Calculated properties

crystal	symmetry	system	functional	remark	result
reaction Rh(acac)(cod)* + O* → Rh(acac)* + cyclo[CH(O)CH2CH2CHCHCH2CH2CH]* on Rh(211)	-	acac: acetylacetonate, cod: 1,5-cyclooctadiene	r²SCAN+rVV10//rev-vdW-DF2	the same calculation in rev-vdW-DF2 missed its lab check; the barrier may be far too high, as the path may not begin at the reactant's lowest pose; only an estimate, as no saddle converged; the slab's lower magnetic state isn't used	activation barrier from the separately adsorbed reactants 2.12 eV
tantalum nitride (TaN)	No. 189	F_i migration, kick-out of N by F, fastest direction, nearly isotropic, 1 bar F2, dilute limit, no compound formation	RPBE + harmonic transition-state theory on rescaled r²SCAN geometries and vibrations	not checked against measurements; a lower path may have been missed	log10 of the permeability in atoms/(m s) (400 °C) -9.8; log10 of the permeability in atoms/(m s) (800 °C) 0.7
amorphous indium gallium zinc oxide with an atomic ratio of In:Ga:Zn = 1:4:1	-	In atom (neighbours O at 2.04, 2.09, 2.18, 2.19 and 2.33 Å; nearest metal Zn at 3.15 Å; 2.38 Å from the defect) at an O vacancy (charge +2; the missing O was bonded to 1 In, 1 Ga and 1 Zn; nearest metals Zn at 2.2 Å, In at 2.4 Å, Ga at 2.7 Å, Ga at 3.2 Å and Ga at 3.8 Å)	HSE06 ΔSCF on r²SCAN geometries	not checked against measurements; a learned potential made the glass; without the cell's charged background, about 0.2 eV higher per unit of positive charge	core-level In 3d binding-energy shift (relative to its element's mean in the defect-free film) 0.78 eV
hydrogen adatom on CO-precovered iridium (211) (9.1 × 10¹⁴ CO per cm²)	-	1.09 nm² surface supercell	rev-vdW-DF2	this method missed its lab check on clean surfaces	formation energy (against H2(g)) -0.45 eV; change in adsorption energy from the clean surface (positive if weaker) 0.31 eV
amorphous In-Ga-Zn oxide (In:Ga:Zn = 3:2:1)	-	O atom (neighbours Ga at 1.88 Å (which has 3 O), Zn at 1.93 Å (4 O), Zn at 1.95 Å (4 O), In at 2.29 Å (6 O); 2.81 Å from the defect) at an O vacancy holding two H (charge 0; as two H on metals; the missing O was bonded to 1 In and 2 Ga; nearest metals Ga at 2.1 Å, In at 2.1 Å, Ga at 2.4 Å, Ga at 3.2 Å and In at 3.7 Å)	LAK on r²SCAN geometries	such values missed their lab check; a learned potential made the glass	quadrupole coupling C_Q of ¹⁷O -1.21 MHz; field-gradient asymmetry η 0.36
hafnon (hafnium silicate)	-	nitrogen dopant on an oxygen site, M_tot = 1 μ_B at q = +2, M_tot = 0 μ_B at q = +1, metastable state at q = +1	HISS	one charge is never the lowest (negative U); the same atoms are lower as another defect; such barriers missed their lab check, and real ones can be far lower	classical capture barrier from the configuration-coordinate curves (hole capture at charge +1) 0.10 eV; Marcus capture barrier (hole capture at charge +1) 0.09 eV
HfO2:Sc (Pca2₁, 6.25% cation-site substitution, 1.56% of O sites vacant for charge balance)	-	film constrained in plane to the (001) net of the polar phase, biaxially strained by 0%, own lowest-energy orientation, alloy modeled by one Hf30Sc2O63 SQS	DFT-PBEsol	not checked against measurements	calculated band gap (counting any defect levels) 3.52 eV
a-InZnO (In:Zn = 1:1)	-	O atom (bonded to 2 In and 2 Zn; 3.31 Å from the defect) at an O vacancy holding one H (charge +1; as H on metal; the missing O was bonded to 1 In and 2 Zn; nearest metals Zn at 1.8 Å, In at 2.1 Å, Zn at 2.4 Å, Zn at 3.4 Å and Zn at 3.5 Å)	DFT-r2SCAN	such values missed their lab check; a learned potential made the glass; the structure isn't a minimum in HSE06	quadrupole coupling C_Q of ¹⁷O 1.79 MHz; field-gradient asymmetry η 0.49
gallium arsenide (GaAs)	No. 216	V_As at the As core of the Lomer edge dislocation, Burgers vector 1/2⟨110⟩, line along ⟨110⟩, glide plane (001), core structure: 5/7 ring, one defect per 16.0 Å of line	DFT-r2SCAN	not checked against measurements; the crystal between the cell's cores is strongly sheared	transition level above the bulk valence band (+1/-1, in the bulk) 0.57 eV; transition level above the bulk valence band (-1/-3, in the bulk) 0.81 eV
amorphous In2O3	-	In atom (with a share of the trapped electrons; neighbours O at 2.14, 2.17, 2.24 and 2.24 Å; nearest metal In at 3.09 Å; 1.69 Å from the defect) at an O vacancy (charge 0; the missing O was bonded to 4 In; nearest metals In at 1.7 Å, In at 2.0 Å, In at 2.3 Å, In at 2.7 Å and In at 3.4 Å)	LAK on r²SCAN geometries	such values missed their lab check, which had only other elements; a learned potential made the glass	quadrupole coupling C_Q of ¹¹⁵In 146 MHz; field-gradient asymmetry η 0.58
a-GaZnO (Ga:Zn = 1:5)	-	Zn atom (bonded to 4 O; 2.37 Å from the defect) at interstitial H (charge -1; as a hydroxyl; nearest metals Zn at 2.4 Å, Zn at 2.4 Å, Zn at 2.5 Å, Ga at 2.6 Å and Zn at 2.8 Å)	DFT-r2SCAN	not checked against measurements; a learned potential made the glass; metals trap two of the electrons, and in HSE06 such forms are almost never as stable as charge +1; without the cell's charged background, about 0.2 eV higher per unit of positive charge; with the core hole its sign may differ	initial-state Zn 1s binding-energy shift (relative to its element's mean in the defect-free film) 0.04 eV; initial-state Zn 1s binding-energy shift (relative to the same atom without the defect) 0.01 eV
Ti on S's site in free-standing monolayer 1T-HfS2	-	-	dielectric-dependent range-separated hybrid r²SCAN	a further charge may be stable	highest stable charge 2 e; lowest stable charge -1 e